## polar dissociation of an isolated GeH(OH)2 molecule to Ge(OH)2⁺ and H⁻ by electron impact
ωB97M-V//ωB97X-D3(BJ) results
remark: not checked against measurements
thermochemical threshold at 0 K: 9.96 eV

## the gas-phase dissociative ionization e⁻ + AlH2(NH3) → AlH(NH3)⁺ + H + 2 e⁻
r²SCAN-D4//ωB97X-D3(BJ) results
remark: not checked against measurements
thermochemical threshold at 0 K: 9.06 eV

## electron-attachment-induced fragmentation of vapor-phase GeH(OH)2 into Ge(OH)2⁻ and neutral H
ωB97M-V//ωB97X-D3(BJ) results
remark: not checked against measurements
thermochemical threshold at 0 K: 0.97 eV

## the gas-phase ion-pair formation e⁻ + CHF2CHF2 → CHF2CF2⁺ + H⁻ + e⁻, parent molecule: 1,1,2,2-tetrafluoroethane
CCSD(T)//ωB97X-D3(BJ) results
remark: not checked against measurements
thermochemical threshold at 0 K: 12.60 eV

## dissociative ionization of gaseous FeI(CO)2 into Fe(CO)2 + I⁺ + 2 e⁻ by electron impact
CCSD(T)//ωB97X-D3(BJ) results
remark: not checked against measurements; includes a large, rough spin-orbit shift; spin-contaminated
thermochemical threshold at 0 K: 13.05 eV

## the gas-phase dissociative ionization e⁻ + Nb(NtBu)F2 → Nb(NtBu)F⁺ + F + 2 e⁻
PBE0-D3(BJ)//ωB97X-D3(BJ) results
remark: not checked against measurements
thermochemical threshold at 0 K: 13.10 eV

## gas-phase dissociative electron attachment e⁻ + Ru(CO)4(PMe3) → Ru(CO)4⁻ + PMe3
ωB97M-V//ωB97X-D3(BJ) results
remark: not checked against measurements
thermochemical threshold at 0 K: 0.18 eV

## the gas-phase dissociative ionization e⁻ + CI → C + I⁺ + 2 e⁻
B2GP-PLYP-D3(BJ)//ωB97X-D3(BJ) results
remark: not checked against measurements
thermochemical threshold at 0 K: 12.85 eV

## gas-phase dissociative ionization e⁻ + ZrCl2(OMe)2 → ZrCl2(OMe)⁺ + OCH3 + 2 e⁻
B2GP-PLYP-D3(BJ)//ωB97X-D3(BJ) results
remark: not checked against measurements
thermochemical threshold at 0 K: 12.13 eV

## gas-phase dissociative electron attachment e⁻ + GeCl3(Me-amd) → GeCl3 + Me-amd⁻, Me-amd: N,N'-dimethylacetamidinato
PBE0-D3(BJ)//ωB97X-D3(BJ) results
remark: not checked against measurements
thermochemical threshold at 0 K: 1.65 eV

## gas-phase dissociative ionization e⁻ + AlBr3(NCMe) → AlBr3⁺ + MeCN + 2 e⁻, NCMe: acetonitrile
B2GP-PLYP-D3(BJ)//ωB97X-D3(BJ) results
remark: not checked against measurements
thermochemical threshold at 0 K: 11.63 eV

## dissociative ionization of gaseous MoHCl3 into MoHCl2 + Cl⁺ + 2 e⁻ by electron impact
CCSD(T)//ωB97X-D3(BJ) results
remark: not checked against measurements
thermochemical threshold at 0 K: 16.77 eV

## gas-phase ion-pair formation e⁻ + CuCl(CNMe) → CuCl⁻ + CNMe⁺ + e⁻, CNMe: methyl isocyanide
B2GP-PLYP-D3(BJ)//ωB97X-D3(BJ) results
remark: not checked against measurements
thermochemical threshold at 0 K: 12.36 eV

## gas-phase dissociative ionization e⁻ + GaMeI → GaI + CH3⁺ + 2 e⁻
B2GP-PLYP-D3(BJ)//ωB97X-D3(BJ) results
remark: not checked against measurements
thermochemical threshold at 0 K: 10.67 eV

## gas-phase ion-pair formation e⁻ + BH2(NHtBu) → BH(NHtBu)⁺ + H⁻ + e⁻
CCSD(T)//ωB97X-D3(BJ) results
remark: not checked against measurements
thermochemical threshold at 0 K: 10.00 eV

## gas-phase DI channel e⁻ + ZrCl3Br → 2e⁻ + ZrCl3⁺ + Br
r²SCAN-D4//ωB97X-D3(BJ) results
remark: not checked against measurements
thermochemical threshold at 0 K: 12.07 eV

## electron-attachment-induced fragmentation of vapor-phase PtOBr into PtBr⁻ and neutral O
B2GP-PLYP-D3(BJ)//ωB97X-D3(BJ) results
remark: not checked against measurements; includes a large, rough spin-orbit shift; a ground state's spin is unsure
thermochemical threshold at 0 K: 1.45 eV

## gas-phase ion-pair formation e⁻ + MoCpCl(CO) → MoCpCl⁻ + CO⁺ + e⁻
ωB97M-V//ωB97X-D3(BJ) results
remark: not checked against measurements
thermochemical threshold at 0 K: 14.55 eV

## the gas-phase dissociative electron attachment e⁻ + Zr(NMe2)(OH) → Zr(OH)⁻ + NMe2
ωB97M-V//ωB97X-D3(BJ) results
remark: not checked against measurements; a ground state's spin is unsure; spin-contaminated
thermochemical threshold at 0 K: 3.24 eV

## the gas-phase dissociative ionization e⁻ + HC3N → C2H + CN⁺ + 2 e⁻, parent molecule: cyanoacetylene
ωB97M-V//ωB97X-D3(BJ) results
thermochemical threshold at 0 K: 20.74 eV

## gas-phase dissociative ionization e⁻ + ZnEt2(NHMe2) → ZnEt2⁺ + HNMe2 + 2 e⁻
r²SCAN-D4//ωB97X-D3(BJ) results
remark: not checked against measurements
thermochemical threshold at 0 K: 8.28 eV

## gas-phase dissociative ionization e⁻ + AsCl2(NEtMe) → AsCl(NEtMe) + Cl⁺ + 2 e⁻
CCSD(T)//ωB97X-D3(BJ) results
remark: not checked against measurements
thermochemical threshold at 0 K: 16.23 eV

## the gas-phase dissociative electron attachment e⁻ + TiF4(NMe3) → TiF3(NMe3)⁻ + F
PBE0-D3(BJ)//ωB97X-D3(BJ) results
remark: not checked against measurements; a ground state's spin is unsure
thermochemical threshold at 0 K: 5.45 eV

## the gas-phase dissociative electron attachment e⁻ + WF5(NH2) → WF4(NH2) + F⁻
PBE0-D3(BJ)//ωB97X-D3(BJ) results
remark: not checked against measurements
thermochemical threshold at 0 K: 1.08 eV